Computed values

[TASK] O vacancy in the interfacial region between Al2O3 and the As-terminated In0.5Ga0.5As(001) substrate, 1.3 Å into the amorphous Al2O3 from interface 2, the lower As-terminated (001) face of In0.5Ga0.5As against Al2O3, at a site bonded to 3 Al (remark: one site in one model; shallow levels aren't counted; includes a wider rearrangement of the stack; a lower structure may be missing): equilibrium trap charge state with the Fermi level at Ev of In0.5Ga0.5As = 2 e, equilibrium charge state with EF at the conduction band edge of In0.5Ga0.5As = 0.00 e